First-principles data

ordered Sb2Se0.5S2.5 (space group P2_1/m); GGA-PBEsol; mean distance from the Sb site to its 7 nearest neighbours 2.909 Å